Simulation summary

formula  system  theory  remark  result
aminated m-HfO$_2$(001) slab carrying bridge-bonded NH$_2$ (3.8 nm⁻²) and bridge-bonded OH (3.8 nm⁻²)  reaction [C6H6N]* + MoO2Cl2 → Cl* + [C6H6N]MoO2Cl at a full inhibitor layer of aniline (bound by aniline + NH2* → C6H6N* + NH3; 3.8 per nm²), less one molecule per cell,, 1.06 nm² supercell, gas pressure 10 Pa  transition-state theory on HSE06-D3(BJ)//r²SCAN+rVV10  not checked against measurements; in the adsorbed product the ligand only bridges to the surface; no saddle was found; the products lie above the transition state; the slab has a lower form; with estimated vibrations  common logarithm of the net per-site reaction rate in s⁻¹ at 250 °C, competition from other reactions ignored -1.6; common logarithm of the net per-site reaction rate in s⁻¹ at 400 °C, competition from other reactions ignored 0.8; common logarithm of the net per-site reaction rate in s⁻¹ at 550 °C, competition from other reactions ignored 1.6
clean TiN(100)  reaction LaCp3 → C15H14La* + H* (by C-H scission, on the surface's metal atoms; LaCp3 = tris(cyclopentadienyl)lanthanum) at a full inhibitor layer of aniline (bound by aniline → C6H6N* + ½ H2; 4.5 per nm²), less one molecule per cell,, 1.78 nm² supercell, gas pressure 10 Pa  transition-state theory on optB88-vdW//r²SCAN+rVV10  not checked against measurements; assumes that the H is carried off; other bonds change too; with estimated vibrations  common logarithm of the net per-site reaction rate in s⁻¹ at 150 °C, competition from other reactions ignored 1.4; common logarithm of the net per-site reaction rate in s⁻¹ at 250 °C, competition from other reactions ignored 1.0; common logarithm of the net per-site reaction rate in s⁻¹ at 350 °C, competition from other reactions ignored 0.7
Cu (111), bare  reaction [C3H7O]* + HfCl4 → Cl* + [C3H7O]HfCl3 at a full inhibitor layer of isopropanol (bound by iPrOH → C3H7O* + ½ H2; 3.4 per nm²), 1.48 nm² supercell, gas pressure 10 Pa  transition-state theory on rev-vdW-DF2//r²SCAN+rVV10  not checked against measurements; an upper limit; with estimated vibrations  common logarithm of the net per-site reaction rate in s⁻¹ at 150 °C, competition from other reactions ignored 4.2; common logarithm of the net per-site reaction rate in s⁻¹ at 250 °C, competition from other reactions ignored 4.1; common logarithm of the net per-site reaction rate in s⁻¹ at 350 °C, competition from other reactions ignored 4.1
bare Ru(0001)  reaction Ru(tmm)(CO)3 → C7H5O3Ru* + H* (by C-H scission; Ru(tmm)(CO)3 = tricarbonyl(trimethylenemethane)ruthenium) at a full inhibitor layer of hexafluoroacetylacetone (enol) (bound by Hhfac → C5HO2F6* + ½ H2; 2.5 per nm²), 1.57 nm² cell, gas at 10 Pa  transition-state theory on r²SCAN+rVV10  not checked against measurements; assumes that the H is carried off; the inhibitors move aside, over an unknown barrier; with estimated vibrations  common logarithm of the net per-site reaction rate in s⁻¹ at 150 °C, competition from other reactions ignored -12.4; common logarithm of the net per-site reaction rate in s⁻¹ at 250 °C, competition from other reactions ignored -10.3; common logarithm of the net per-site reaction rate in s⁻¹ at 350 °C, competition from other reactions ignored -8.8